Calculated properties

Formula, System, Method, Remark, net Si growth per cycle at 200 °C [atoms/nm²], net Ti growth per cycle at 200 °C [atoms/nm²]
"thermal ALD of Ti5Si3 on Si/Ti-terminated Ti5Si3(0001) from TiCpCl3, then Si3H8", "doses: 10 Pa for 2 s then 100 Pa for 10 s, with 5 s purges", a mean-field microkinetic model on RPBE//rev-vdW-DF2 (worse than guessing on published processes), "this model missed its lab check; the model has no sink for the precursor's carbon, so any that stays limits growth; no growth of Ti5Si3; that may be false, as this functional puts deposition too far uphill; not yet steady", 0.00, 0.00